First-principles data

1. orthorhombic nickel monosilicide (NiSi) in Pnma, (201)-oriented surface, outer planes as cut: Si/Ni/Si/Ni at depths of 0.0/0.4/0.5/0.6 Å, axes: 5.2 × 3.4 × 5.6 Å: RPBE//rev-vdW-DF2 (remark: not checked against measurements) work function 4.62 eV [experimental value: NiSi (Pnma): work function 4.7 eV]
2. bare W(110), C atom (in C2H6Si; bonded to 3 H and Si, and to W of the surface) of the adsorbed product of the step SiMe3* → SiMe2* + Me* (earlier: SiMe3(NMe2) dissociates at its bond to NMe2), coverage 0.88 per nm²: PBEsol ΔSCF on r2SCAN+rVV10 geometries (remark: not checked against measurements; the product may have lower forms) core-level C 1s binding-energy shift (relative to C bonded to 3 H and Si in gaseous SiMe3(NMe2), after adding the adsorbate-free surface's work function) -0.81 eV
3. gaseous InEt2⁺, singlet, cation of: diethylindium: ωB97X-D3(BJ) In-C distance (center to ligand) 2.104 Å, C-In-C angle 180 degrees
4. conversion of adsorbed Al(CH3)2 and adsorbed CuCl into adsorbed Al(CH3)2Cl and adsorbed Cu on Al-terminated θ-CuAl2(001): rev-vdW-DF2 (remark: this method puts whole depositions too far uphill; the surface itself rearranges) reaction energy (each species adsorbed separately) -0.32 eV
5. cubic molybdenum (Mo) in Im-3m, freestanding 0.63-nm-thick (100)-oriented thin film, 4 layers of atoms, upper face decorated with ordered nitrogen adatoms at an areal density of 10.1 nm⁻²: RPBE on rescaled r2SCAN geometries (remark: functionals differ widely on its moments) density of states at the Fermi level (per atom of the conductor) 1.51 states/(eV atom)
6. exchange reaction AlF3(g) + AlH(CH3)2(g) → AlHF2(g) + Al(CH3)2F(g): ωB97X-D3(BJ) reaction entropy at 298 K and 1 bar 10.4 J/(mol K), zero-point contribution to the reaction enthalpy 0.8 kJ/mol
7. Pt in Fm-3m, N migration by the interstitial mechanism, under 1 bar each of NH3 and H2, as if the solution stayed dilute and no compound formed: r2SCAN+rVV10 + harmonic transition-state theory on rescaled r2SCAN geometries and vibrations (remark: the same calculation in r2SCAN missed its lab check on diffusivities; run without spin, though r2SCAN would give the crystal moments) log10 of the permeability in atoms/(m s) (100 °C) -35.7, log10 of the permeability in atoms/(m s) (400 °C) -9.1, log10 of the permeability in atoms/(m s) (800 °C) 3.4
8. Y- and Ta-codoped o-ZrO2 (Pca2₁), Y at 6.25% and Ta at 6.25% of the cation sublattice, (001) layer biaxially strained by -2%, one Zr28Y2Ta2O64 quasirandom cell, no configurational averaging: r2SCAN+rVV10 density 6.452 g/cm³, effective polar phonon frequency 320 cm-1
9. dissociation of adsorbed CH3OH into adsorbed CH3O and H on Ru(0001) at an EtCp precoverage of 1.9 nm⁻², slab area 1.59 × 10⁻¹⁴ cm² per cell: r2SCAN+rVV10//rev-vdW-DF2 (remark: not checked against measurements) reaction energy (each species adsorbed separately) -0.87 eV
10. subsurface interstitial O under the Al-terminated γ-TiAl(110) surface, indices of the four-atom cell, the most weakly bound atom of an adsorbed layer of 4.4 O atoms/nm² (3 per cell), with the others left on the surface, most stable site up to 2.15 Å deep: rev-vdW-DF2 largest displacement of a host atom (in the cell, from all its O atoms together) 0.27 Å, strain energy of the host lattice (in the cell, from all its O atoms together) 0.91 eV
11. second transition state in the aqueous cleavage of the Si-N bond of Si(OH)3-NH2 (a cluster model of silicon nitride) by acid hydrolysis with H3O⁺, 1 further explicit water, etchant at 1 mol/L, associative path; at this point: Si-N breaks and H transfer: B3LYP-D4/C-PCM Si-N distance (bond to the leaving group) 3.054 Å, magnitude of the imaginary frequency 114 cm-1
12. amorphous In-Ga-Zn-O (In:Ga:Zn = 5:1:3), In atom (bonded to 5 O at 2.08 to 2.24 Å), quenched sample no. 3, free of defects: r2SCAN with semicore states (remark: such values missed their lab check, which had only other elements; a learned potential made the glass) quadrupole coupling C_Q of ¹¹⁵In -214 MHz
13. an isolated pair of neutral F atoms, lowest electronic state found, head-on collision, by centre-of-mass energy: scalar-relativistic ωB97M-V (remark: not checked against measurements) distance of closest approach (at 1 eV) 1.116 Å, distance of closest approach (at 3 eV) 1.054 Å, distance of closest approach (at 10 eV) 0.938 Å, distance of closest approach (at 30 eV) 0.793 Å, distance of closest approach (at 100 eV) 0.614 Å, distance of closest approach (at 300 eV) 0.448 Å
14. monoclinic ZrO2 in P21/c, vacancy of Zr, net spin 1 μB at charge -1 and 0 μB at charge -2, in a metastable form at charge -1: DD-r2SCAN + one-dimensional multiphonon theory with HSE06 coupling (remark: one charge is never the lowest (negative U); the host also self-traps holes; from an extrapolated curve; near or past the s-wave limit, so it only shows fast capture; such values missed their lab check badly, and real capture can be far faster) direct multiphonon capture cross-section at 300 K (hole capture at charge -2) 2e-15 cm²
15. gaseous MnMe(CO)2, name: dicarbonyl(methyl)manganese: r2SCAN-D4//ωB97X-D3(BJ) (remark: not checked against measurements) vertical ionization energy 7.19 eV, adiabatic ionization energy 6.94 eV, vertical electron affinity 1.20 eV, adiabatic electron affinity 1.64 eV, anion vertical detachment energy 2.02 eV
16. tetragonal Al3Ru2 in I4/mmm, interstitial Cl diffusion, at the highest saddle for diffusion within the (001) plane, Cl next to 5 Al and 1 Ru, host Ru displaced off the lattice sites: r2SCAN meta-GGA Bader charge of Cl -1.34 e, Bader volume of Cl 16.3 Å³
17. gas-phase reaction GaMe(OMe)2 → GaMe(OMe) + OMe: ωB97M-V//PBE0-D3(BJ) (remark: not checked against measurements) bond dissociation enthalpy at 298 K 370.3 kJ/mol, Gibbs energy of reaction at 298 K and 1 bar 320 kJ/mol, Gibbs energy of reaction at 500 K and 1 bar 284 kJ/mol, Gibbs energy of reaction at 700 K and 1 bar 248 kJ/mol
18. gaseous ZrCl4(NCMe)⁺, doublet, cation of: (acetonitrile)tetrachlorozirconium: ωB97X-D3(BJ) largest Cl-Zr-N angle 146 degrees
19. NiSb2 in Pnnm, r2SCAN structure, axes c < a < b: HSE06 + Boltzmann transport with a constant mean free path (remark: not checked against measurements) transverse orbital magnetoresistance Δρ/ρ (averaged over three axes, with field times mean free path at 100 T nm) 1.3 %, transverse orbital magnetoresistance Δρ/ρ (averaged over three axes, with field times mean free path at 1000 T nm) 41 %, longitudinal orbital magnetoresistance Δρ/ρ (averaged over three axes, with field times mean free path at 100 T nm) 0.61 %, longitudinal orbital magnetoresistance Δρ/ρ (averaged over three axes, with field times mean free path at 1000 T nm) 15 %
20. orthorhombic iridium monosilicide (IrSi) in Pnma, Si randomly substituted for Ir, 6% of Ir sites, equivalent to 3.0 per 100 total lattice sites: DFT (PBEsol) (remark: a cell changed shape, which a film might not allow) density of states at the Fermi level 0.26 states/(eV atom)
21. amorphous In-Ga-Zn oxide (In:Ga:Zn = 4:2:3), O atom (bonded to 2 In and 1 Zn; 3.82 Å from the defect) at an O vacancy (charge +2; the missing O was bonded to 1 In, 1 Ga and 2 Zn; nearest metals Zn at 2.1 Å, In at 2.5 Å, Ga at 2.6 Å, Zn at 2.7 Å and Zn at 3.5 Å): HSE06 on r2SCAN geometries (remark: such values missed their lab check; a learned potential made the glass; includes a lasting rearrangement of the glass) quadrupole coupling C_Q of ¹⁷O 5.52 MHz
22. [Al(OH)3-OSi(OH)3]⁻ + OH⁻ reaction (Al–O bond cleavage, aqueous, cluster model of Al silicate), with 3 extra water molecules treated explicitly, 1 mol L⁻¹ etchant, via hydrolysis: LC-ωPBE-D3(BJ)/SMD//B3LYP-D4 (remark: this method missed its lab check; continuum solvation is poor at so high a charge; the metal has fewer neighbors than in many solids, so may react far more easily than its film; the metal may hold too few waters; ωB97M-V's barriers on metals are below measured ones; forms with a further bridge, which can be much lower, were left out) Gibbs energy barrier at 25 °C (largest rise from the reactants or any minimum reached first) 43.8 kJ/mol, log10 of the Eyring rate per bond in s⁻¹ (25 °C, 1 mol/L of etchant) 5.1
23. amorphous Si3N4 surface with 4.3 NH2 nm⁻² and 4.3 NH nm⁻², reaction [C5H7O2]* + Ru(dmpd)2 → dmpd* + [C5H7O2]Ru(dmpd) (Ru(dmpd)2 = bis(2,4-dimethylpentadienyl)ruthenium) at a full inhibitor layer of acetylacetone (enol) (bound by Hacac + NH2* → C5H7O2* + NH3; 3.4 per nm²), 10 Pa gas pressure, 1.16 nm² cell: transition-state theory on optB88-vdW//r2SCAN+rVV10 (remark: not checked against measurements; from a constrained structure, not a true saddle; its edge-sharing tetrahedra may be unusually reactive; one patch of a glass that a learned potential made; the final products' energy is unknown; the slab has a lower form; with estimated vibrations) log10 of the net rate per site in s⁻¹, ignoring competing reactions (150 °C) -84.6, log10 of the net rate per site in s⁻¹, ignoring competing reactions (250 °C) -68.9, log10 of the net rate per site in s⁻¹, ignoring competing reactions (350 °C) -58.1
24. corundum-type gallium oxide, Si substituting for Ga, charge state +1, free-carrier scattering neglected, defect concentration 1 × 10²⁰ cm⁻³, directionally averaged: r2SCAN + T-matrix and Boltzmann transport (remark: this method missed its lab check on dopants that give free carriers) lattice thermal conductivity at 300 K (with only the defect's mass change) 16.0 W/(m K)
25. gas-phase reaction YCp3 → YCp2 + Cp: a collision-limit estimate on r2SCAN-D4//PBE0-D3(BJ) (remark: not checked against measurements) log10 of an upper bound on the high-pressure rate constant in s⁻¹ (200 °C) -20.7, log10 of an upper bound on the high-pressure rate constant in s⁻¹ (300 °C) -13.4, log10 of an upper bound on the high-pressure rate constant in s⁻¹ (400 °C) -8.2
26. c-indium oxide, indium vacancies, In(S6) site, q = -3, without phonon-carrier scattering, n_def = 1e20 cm⁻³: r2SCAN + T-matrix and Boltzmann transport (remark: this method missed its lab check on dopants that give free carriers; the defect's scattering is probably a little low; a lower structure may have been missed; this charge state may not be the stable one) mean phonon-defect scattering rate (0.5 THz) 0.26 ns⁻¹, mean phonon-defect scattering rate (1 THz) 4.5 ns⁻¹, mean phonon-defect scattering rate (1.5 THz) 25 ns⁻¹, mean phonon-defect scattering rate (2 THz) 61 ns⁻¹, mean phonon-defect scattering rate (3 THz) 97 ns⁻¹, mean phonon-defect scattering rate (4 THz) 100 ns⁻¹
27. tetragonal dimolybdenum nitride (Mo2N) in I4_1/amd, Ni in solid solution, chemical potentials bounded by the elemental phases or spontaneous vacancy formation, competing compounds not considered: optB86b-vdW on r2SCAN geometries (remark: the same calculation in r2SCAN missed its lab check; the host's order may not be its lowest; the perfect host can distort, which makes this less sure; may not be converged with the cell's size; this route is in doubt) equilibrium activation energy of diffusion by Mo vacancies, from its most stable site (Mo-rich) 3.00 eV, equilibrium activation energy of diffusion by Mo vacancies, from its most stable site (N-rich) 2.75 eV
28. NF3 on the wurtzite ZnO(10-10) facet, hydroxylated with 3.0 terminal and 3.0 bridging OH per nm² and carrying 3.0 H2O per nm², coverage 0.75 per nm², reacted: split into NO (with O from the surface, unbound), 2 × F (unbound) and F (on Zn), 3 F-N bonds opened: ωB97M-V//r2SCAN+rVV10 (remark: not checked against measurements; other products may be lower) reactive adsorption energy from the gas (negative if exothermic) -3.67 eV
29. amorphous In-Ga-Zn oxide (In:Ga:Zn = 10:1:1), O atom (bonded to 4 In; to 3 In without the defect; 2.73 Å from the defect) at an O vacancy holding two H (charge 0; as two H on metals; the missing O was bonded to 3 In; nearest metals In at 1.7 Å, In at 2.3 Å, In at 2.3 Å, In at 3.1 Å and In at 3.6 Å): r2SCAN meta-GGA (remark: not checked against measurements; a learned potential made the glass; with the core hole its sign may differ) initial-state O 1s binding-energy shift (relative to its element's mean in the defect-free film) 0.19 eV, initial-state O 1s binding-energy shift (relative to the same atom without the defect) 0.18 eV
30. amorphous In-Ga-Zn-O (In:Ga:Zn = 1:3:2), O atom (of a hydroxyl; neighbours Ga at 1.84 Å (which has 4 O), Zn at 2.15 Å (4 O), In at 2.64 Å (5 O); H at 0.994 Å; 0.99 Å from the defect) at interstitial H (charge -1; as a hydroxyl; nearest metals Ga at 2.3 Å, Zn at 2.6 Å, Ga at 2.7 Å, Zn at 2.9 Å and Zn at 3.3 Å): LAK on r2SCAN geometries (remark: such values missed their lab check; a learned potential made the glass; metals trap two of the electrons, and in HSE06 such forms are almost never as stable as charge +1) quadrupole coupling C_Q of ¹⁷O 6.61 MHz, field-gradient asymmetry η 0.70
31. a-SiO2 with Si-CH3 species at an areal density of 4.1 nm⁻², etch step (*O)3Si(CH3) + HCl(g) → (*O)3SiCl + CH4(g) (HCl replacing CH3), scission of the 1.84 Å bond at the Si with starting bonds Si-O 1.61, 1.64, 1.66 Å and Si-C 1.84 Å, in-plane cell area 1.45 nm²: r2SCAN+rVV10 (remark: one patch of a glass that a learned potential made; one site of one small amorphous model) zero-point correction to the activation barrier (from the adsorbed state) -0.03 eV, zero-point correction to the transition-state energy (relative to the separated reactants) 0.02 eV, zero-point correction to the adsorption energy before reaction 0.04 eV
32. amorphous InGaZnO4 (a-InGaZnO4), O atom (bonded to 2 In, 1 Ga and 1 Zn; 3.95 Å from the defect) at interstitial H (charge -1; as a hydroxyl; nearest metals Ga at 2.6 Å, Zn at 2.6 Å, Zn at 2.8 Å, In at 2.9 Å and In at 3.1 Å): HSE06 on r2SCAN geometries (remark: such values missed their lab check; a learned potential made the glass; metals trap two of the electrons, and in HSE06 such forms are almost never as stable as charge +1) quadrupole coupling C_Q of ¹⁷O 4.47 MHz